DFT results

r2SCAN gives Ge₂Pt₂Th in P4/nmm, tetragonal (spin polarization neglected) a modulus of rigidity (G) of 45 GPa and a modulus of elasticity of 122 GPa.

r2SCAN+rVV10 gives cubic I₆Rb₂Te a modulus of rigidity (G) of 7.1 GPa and a modulus of elasticity of 18.3 GPa.

r2SCAN gives CsCuO₂ in Cmcm, orthorhombic a modulus of rigidity (G) of 13 GPa and a modulus of elasticity of 35 GPa.

r2SCAN predicts that Ru₈TiW in Amm2, orthorhombic (spin polarization neglected) has a modulus of rigidity (G) of 126 GPa and a modulus of elasticity of 332 GPa.

r2SCAN+rVV10 gives F₆K₂Pd in P-3m1, trigonal a modulus of rigidity (G) of 20 GPa and a modulus of elasticity of 50 GPa.

r2SCAN+rVV10 predicts that BiMg₂O₆P in Cmcm, orthorhombic has a modulus of rigidity (G) of 50 GPa and a modulus of elasticity of 128 GPa.

r2SCAN predicts that SrHgO2 in P63/mmc has a modulus of rigidity (G) of 14 GPa and a modulus of elasticity of 38 GPa.

r2SCAN gives As₄CaRu₄Sr in C2/m, monoclinic a modulus of rigidity (G) of 49 GPa and a modulus of elasticity of 122 GPa.